Calculated properties

Within PET-MAD-S 1.6 (machine-learned potential), the Ag_i^{0} defect in AgAuIn2Ni (No. 156) (vs. pure elements, 30 atoms/cell) (remark: doubtful: the cell, or its vacuum, may be too small for this result) is found to have a defect formation energy of 0.0 eV.
The Al_Zr^{0} defect (next to 8 In and 4 Zr) in AlIn2Zr3 (No. 123) (vs. pure elements, 24 atoms/cell) was studied in DFT-r2SCAN, where its defect formation energy equals 0.7 eV.
Within DFT-HSE06, a neutral S vacancy in Mg2STe (R3m) (64-atom cell, from the pure elements) (remark: doubtful: it includes the strain energy of another functional's geometry) is found to have a defect formation energy of 4.5 eV.
A neutral P vacancy (next to 4 Sc, 4 Ti and 1 Zr) in ScZrTi2P2 (I4mm) (30-atom cell, from the pure elements) was studied in DFT (LDA) (remark: doubtful: it includes the strain energy of another functional's geometry), where its defect formation energy equals 5.1 eV.
The Se_Hg^{0} defect (site 1 of 2) in CdHgSe3Zn (No. 156) (vs. pure elements, 36 atoms/cell) was studied in DFT-r2SCAN, where its defect formation energy equals 1.6 eV.
The V_Cl^{0} defect (2-fold site) in AsBrCd3Cl2 (No. 6) (vs. pure elements, 28 atoms/cell) was studied in DFT-r2SCAN, where its defect formation energy equals 3.1 eV.
A neutral Nb-on-Hf antisite (site 1 of 2) in HfNbN2 (P-6m2) (48-atom cell, from the pure elements) was studied in DFT-PBEsol, where its defect formation energy equals 1.0 eV.
Within DFT-PBEsol, the V_Al^{0} defect (site 2 of 3) in Al3GaInN5 (No. 44) (vs. pure elements, 50 atoms/cell) is found to have a defect formation energy of 9.2 eV.
Within DFT-PBEsol, the Se_Te^{0} defect (site 3 of 3) in Mo3Se5Te3W (No. 6) (vs. pure elements, 24 atoms/cell) (remark: doubtful: it includes the strain energy of another functional's geometry) is found to have a defect formation energy of -0.6 eV.
Within DFT-PBEsol, the V_Mg^{0} defect (site 4 of 4) in Mg4Ni5Sn6 (No. 8) (vs. pure elements, 45 atoms/cell) is found to have a defect formation energy of 2.1 eV.
The V_O^{0} defect (6-fold site) in H3KO2 (No. 14) (vs. pure elements, 24 atoms/cell) was studied in DFT-HSE06, where its defect formation energy equals 3.9 eV.
Within DFT-PBEsol, the V_Te^{0} defect in Bi2In5Te (No. 42) (vs. pure elements, 32 atoms/cell) is found to have a defect formation energy of 1.4 eV.